Simulation summary

[HSE06-D3(BJ)//r2SCAN+rVV10] amorphous Si2N2O with 1.7 NH2, 3.4 OH and 3.4 NH per nm², etch step (*NH)2(*O)SiF + HF(g) + NH3(g) → (*NH)(*O)SiF2 + *NH2 + NH3(g) (HF breaking the Si-N back bond, with NH3 as the proton's relay), at the Si that starts bonded to F at 1.59, O at 1.64, N at 1.69 and N at 1.71 Å, whose 1.71 Å bond breaks, 1.18 nm² cell (remark: r2SCAN+rVV10 missed its lab check on barriers; its edge-sharing tetrahedra may be unusually reactive; one patch of a glass that a learned potential made; one site of one small amorphous model; the surface is metastable, as it has a lower form): ΔE‡ relative to the adsorbed reactants = 0.43 eV, transition-state energy relative to the separated reactants = -0.82 eV, energy barrier for the back reaction from the adsorbed product complex = 0.74 eV, effective activation energy Ea,eff (largest rise from any state to any subsequent state, desorption included) = 0.43 eV
[RPBE//r2SCAN+rVV10] H-passivated Ge(100)-(2×1), each dimer atom bonded to one H, reaction Ge-H* + Hf(NMe2)4 → Ge-Hf(NMe2)3* + HNMe2 (ligand exchange on a hydrogen-ended surface), 1.28 nm² supercell (remark: not checked against measurements): forward reaction barrier from the adsorbed state = 0.26 eV, transition-state energy relative to the separated reactants = 0.79 eV, reverse barrier height with respect to the products in their adsorbed state = 0.03 eV, Ea,overall incl. desorption (largest energy increase from any state to a later one) = 0.79 eV
[r2SCAN+rVV10] otherwise hydrogen-covered (0001) face of GaN subjected to +1.5% strain parallel to the surface, reaction NH2* + H* → NH3(g) (recombinative desorption) at two neighbouring top atoms (Ga-NH2 and Ga-H), θ(H) = 3/4, in-plane cell area 1.08 nm² (remark: this method missed its lab check on barriers): E_act = 1.32 eV, reverse barrier height with respect to the products in their adsorbed state = 0.49 eV, Ea,overall incl. desorption (largest energy increase from any state to a later one) = 2.56 eV
[r2SCAN+rVV10] H-covered Si(001)-2×1, strained by −1.5% in its plane, reaction Si3H8(g) + H* → SiH3* + Si2H6(g) (exchange with a surface group; the molecule's Si atom gives one of its own H atoms to the leaving group, and takes the surface's) at a surface Si atom, 2.29 nm² supercell (remark: not checked against measurements; a higher saddle may lie on the way): forward reaction barrier from the adsorbed state = 1.95 eV, transition-state energy relative to the separated reactants = 1.54 eV, reverse barrier height with respect to the products in their adsorbed state = 2.05 eV, Ea,overall incl. desorption (largest energy increase from any state to a later one) = 1.95 eV
[ωB97M-V//r2SCAN+rVV10] bare monoclinic HfO2(001), etch step CH3F(g) → CH3 (on 1 O) + F (on 2 Hf) (CH3F breaking its C-F bond), 1.06 nm² cell (remark: not checked against measurements; the surface is metastable, as it has a lower form): intrinsic barrier from the adsorbed state = 1.37 eV, transition-state energy relative to the separated reactants = 0.42 eV, Ea,rev = 3.23 eV
[RPBE//r2SCAN+rVV10] a-SiO2, surface OH number density = 4.1 per nm², etch step (*O)SiF3 + HF(g) + H2O(g) → *OH + H2O(g) + SiF4(g) (HF breaking the last Si-O back bond, with H2O as the proton's relay; once the site has reacted with 2 HF), initial bond lengths at one Si site: Si–F 1.57, 1.57, 1.57 Å, Si–O 1.59 Å, cell area 1.45 nm² (remark: r2SCAN+rVV10 missed its lab check on barriers; one patch of a glass that a learned potential made; one site of one small amorphous model; the surface is metastable, as it has a lower form): intrinsic barrier from the adsorbed state = 0.64 eV, transition-state energy relative to the separated reactants = -0.23 eV, Ea,reverse relative to an intermediate = -0.07 eV, Ea,overall (largest rise from any state to a later one, incl. desorption) = 0.86 eV
[r2SCAN+rVV10] alpha-Al2O3 (0001) after chlorination, with 5.1 singly coordinated Cl and 5.1 bridging OH per nm², etch step *AlCl + HCl(g) → *AlCl-Cl + H (on 1 Cl) (HCl splitting its H-Cl bond), cell area 1.37 nm² (remark: not checked against measurements): ΔE‡ relative to the adsorbed reactants = 0.53 eV, transition-state energy relative to the separated reactants = 0.35 eV, effective barrier (largest energy rise from an earlier to a later state along the pathway) = 0.53 eV
[rev-vdW-DF2//r2SCAN+rVV10] amorphous Si3N4 film surface with NH2 and NH site densities of 4.3 and 4.3 nm⁻², respectively, reaction N-H* + IMe → N* and (IMe·H)* (IMe = 1,3-dimethylimidazol-2-ylidene), surface cell area 1.16 nm² (remark: r2SCAN+rVV10 missed its lab check on barriers; its edge-sharing tetrahedra may be unusually reactive; one patch of a glass that a learned potential made; the slab has a lower form): transition-state energy relative to the adsorbed state = 0.42 eV, transition-state energy relative to the separated reactants = -0.48 eV
[HSE06-D3(BJ)//r2SCAN+rVV10] fluorinated β-Ga2O3(010) with 11.6×10¹⁴ F/cm², ligand transfer F* + AlCl(CH3)2 → Cl* + AlF(CH3)2, which hands Cl to a top Ga atom (originally bonded to 3 F and 2 O; already with 2 Cl in place of as many F), 1.37 nm² supercell (remark: r2SCAN+rVV10 missed its lab check on barriers; a higher saddle may lie on the way; the surface is metastable, as it has a lower form): intrinsic barrier from the adsorbed state = 0.80 eV, transition-state energy relative to the separated reactants = -1.34 eV
[r2SCAN+rVV10] otherwise H-terminated 4H-SiC(0001) with bilayer steps, reaction SiHCl(g) → SiHCl* (addition to dangling bonds; one Si atom bonds to the bare site) at a bare C atom at a step's edge, H on an adjacent C, 2.62 nm² surface cell (remark: this method missed its lab check on barriers; no saddle was found): activation barrier from the start of the path = 0.00 eV
[rev-vdW-DF2//r2SCAN+rVV10] otherwise clean Si0.5Ge0.5(001)-(2×1) strained to the Si lattice constant (−2.0%), reaction Si2H5* → SiH(SiH3)* + H* (decomposition of an adsorbed fragment; the group's H moves to a surface Si atom that is three or more bonds from its site, and its Si atom bonds to a surface Si atom that is bonded to its site) at the two atoms of one dimer (Si-Si2H5 and Si-H), 2.36 nm² supercell (remark: r2SCAN+rVV10 missed its lab check on barriers; a lower path may exist; a spin crossing wasn't calculated; a structure isn't fully relaxed; one random arrangement of the alloy): E_act = 1.10 eV, reverse reaction barrier = 0.53 eV, overall reaction barrier, maximum energy rise from any state to a subsequent state = 1.10 eV
[RPBE//r2SCAN+rVV10] clean GaAs(001)-β2(2×4), reaction In(CH3)3(g) → In(CH3)2* + CH3* (dissociative adsorption) at the two atoms of one dimer (bare As and bare As), the dimer is a top one, 2.55 nm² cell (remark: r2SCAN+rVV10 missed its lab check on barriers): forward reaction barrier from the adsorbed state = 1.22 eV, transition-state energy relative to the separated reactants = 1.42 eV, reverse reaction barrier = 1.80 eV, overall reaction barrier, maximum energy rise from any state to a subsequent state = 1.42 eV
[rev-vdW-DF2//r2SCAN+rVV10] bare TiN(100) slab, reaction Ru(PhEt)(Et-chd) → Ru(PhEt)* + Et-chd* (Ru(PhEt)(Et-chd) = (1-ethyl-1,4-cyclohexadiene)(ethylbenzene)ruthenium), surface cell area 1.16 nm² (remark: r2SCAN+rVV10 missed its lab check on barriers; a lower path may exist; a lower, reacted state exists; crowded by its periodic images; other bonds change too; the saddle may be that of another motion): transition-state energy relative to the adsorbed state = 1.40 eV
[rev-vdW-DF2//r2SCAN+rVV10] clean (110) surface of W, reaction Cl* + SiMe3* → SiMe3Cl (ligand's removal by a reducing agent's fragment; following SiMe3Cl → SiMe3* + Cl*; the grafted Si is bonded to three W of the surface), 1.13 nm² supercell (remark: not checked against measurements; a higher saddle may lie on the way): E_act = 1.99 eV, reverse barrier height with respect to the products in their adsorbed state = 0.36 eV, Ea,overall incl. desorption (largest energy increase from any state to a later one) = 2.19 eV
[r2SCAN on r2SCAN+rVV10 geometries] amorphous Hf2Si2O5N2, reaction Si-O + H2O → Si-OH + H-O of one molecule with one Si-O bond, at one 1.7 Å bond picked as typical, with the attacked Si bonded to 3 O and 1 N, and the leaving O to 2 Si and 1 Hf at angles of 121° and 127° to the bond (remark: barely checked against measurements; a learned potential made the glass; other bonds change too; probably about 0.2 eV too low, to judge by coupled cluster on molecules; the search is unsure in glasses with a metal; includes the molecule's move from another atom, where it may react more easily): Ea (from the molecule's lowest state next to the bond) = 2.03 eV
[RPBE//r2SCAN+rVV10] clean (110) surface of InAs, etch step HBr(g) → Br (on 1 In) + H (on 1 As) (HBr splitting its H-Br bond, starting over In and As), 1.57 nm² supercell (remark: not checked against measurements): intrinsic barrier from the adsorbed state = 0.22 eV, transition-state energy relative to the separated reactants = 0.27 eV, Ea,rev = 1.12 eV, overall activation energy, taken as the largest climb from any state to a later one = 0.27 eV
[HSE06-D3(BJ)//r2SCAN+rVV10] otherwise clean AlN(11-20), reaction NH3(g) + H* → NH2* + H2(g) (exchange with a surface group; the molecule's H atom bonds to the surface group's H atom, and the rest of the molecule stays on the surface) at a surface Al atom, 1.07 nm² cell (remark: not checked against measurements; a higher saddle may lie on the way; the barrier may be largely the molecule's release from another site): forward reaction barrier from the adsorbed state = 1.82 eV, transition-state energy relative to the separated reactants = -0.37 eV, reverse barrier height with respect to the products in their adsorbed state = 0.62 eV
[r2SCAN+rVV10] non-crystalline TiO2 with 4.1 surface OH groups per square nanometer, reaction O-H* + MoO2Cl2 → O-MoO2Cl* + HCl, surface cell area 1.46 nm² (remark: this method missed its lab check on barriers; a higher saddle may lie on the way; one patch of a glass that a learned potential made): transition-state energy relative to the adsorbed state = 0.52 eV, transition-state energy relative to the separated reactants = -0.87 eV
[HSE06-D3(BJ)//r2SCAN+rVV10] Si(001)-2x1:H containing one Sb atom in the subsurface position right below the reaction site, reaction H* + H* → H2(g) (recombinative desorption) at neighbouring atoms of two dimers in one row (Si-H and Si-H), 2.36 nm² supercell (remark: r2SCAN+rVV10 missed its lab check on barriers; its electronic state is in doubt): E_act = 1.49 eV, reverse barrier height with respect to the products in their adsorbed state = 0.43 eV